First-principles data

Q: What does DFT-r2SCAN give for the (100) surface of NbFeBe4 [F-43m]?
A: The E_surf is 2.7 J m⁻².

Task: estimate the r²SCAN+DMFT at 600 K result for AlVSiBO6 [P21/c] (double counting: following, bands: r2scan, kelvin: 600).
Answer: magnetic-ion share of the DMFT DOS at the gap edge where that share is smaller (0 if gapless or if a wide band sets the gap) 90 %

Q: What does DFT-r2SCAN give for V₃NaO₆ [P6₃/m, No. 176]?
A: The mass density is 4.28 g/cm^3, the energy relative to the most stable decomposition products is 34 meV/atom, the E_coh is 5.78 eV/atom and the total density of states (TDOS) at EF is 0.24 per eV per atom.

Q: What does DFT-r2SCAN give for Zr₃Hf₄N [P6₃22, No. 182]?
A: The atomic volume is 20 Å^3/atom.

Q: What does DFT-r2SCAN give for CuMn2Cr2VS8 [Imm2]?
A: The ΔEf is -0.9 eV/atom.

Task: estimate the diffusion Monte Carlo on cohesion (with LDA's fixed nodes) result for CaSrS₂ [I4₁/amd, No. 141].
Answer: DMC cohesive energy 4.80 eV/atom

Q: What does r²SCAN+rVV10 give for La2VTe5 [P21/m]?
A: The magnetic moment per atom is 0.0 Bohr magnetons per atom.

Q: What does PBEsol+DMFT at 600 K with a fixed double counting, paramagnetic give for Ni₈Sr₃B₈ [C2/m, No. 12]?
A: The DMFT gap in the paramagnetic phase is 0.0 eV, the DMFT mass renormalization is 1.17, the γ per formula unit (DMFT) is 17.4 mJ/(mol K²), the maximum root-mean-square z component of the instantaneous local moment in DMFT is 1.04 μB and the largest long-lived local moment along one axis in paramagnetic DMFT is 0.06 μB.

Task: estimate the r²SCAN+rVV10 result for SrSiN₂ [P2₁/c, No. 14].
Answer: mass density 4.38 g/cm^3, energy relative to the most stable decomposition products -93 meV/atom and E_coh 5.55 eV/atom

Task: estimate the DFT-HSE06 result for TlFeO₄C [Pca2₁, No. 29].
Answer: theoretical electronic band gap 3.3 eV

Task: estimate the r²SCAN+U result for copper tungstate [C2/c, No. 15].
Answer: mass density 4.59 g/cm^3 and energy relative to the most stable decomposition products 105 meV/atom
In experiments on CuWO4 (P-1), the density is 7.5 g/cm³ (298 K).

Q: What does r²SCAN+rVV10 give for Co₂BiYSe₅ [P1, No. 1]?
A: The atomic volume is 24 Å^3/atom.

Task: estimate the DFT-r2SCAN result for an IrMn₂(131) slab [Cmmm, No. 65].
Answer: work function Φ 4.8 eV

Task: estimate the DFT-r2SCAN result for B₅C₂ [Cc, No. 9].
Answer: shear modulus G 243 GPa and tensile modulus 554 GPa

Q: What does r²SCAN+U+rVV10 give for Tc₅Cu₆O₁₆ [C2, No. 5]?
A: The stabilisation energy of the lowest-energy order found (collinear or non-collinear) with respect to the candidate's own magnetic order is 0.0 meV per magnetic atom, the non-collinear energy gain ΔE at fixed cell and atomic positions is 0.0 meV per magnetic atom, the noncollinear (NCL) energy gain ΔE vs. the lowest collinear (CL) state is 0.0 meV per magnetic atom, the noncoplanar energy gain ΔE vs. the lowest collinear or coplanar spin arrangement is 0.0 meV per magnetic atom, the magnetization allowing for noncollinear spins is 0.00 T and the net magnetic moment per magnetic atom with unconstrained spin directions is 0.00 μB.

Task: estimate the DFT-r2SCAN result for Mo₂SnBa₂N₄ [P4/mnc, No. 128].
Answer: magnetic moment per atom 0.0 Bohr magnetons per atom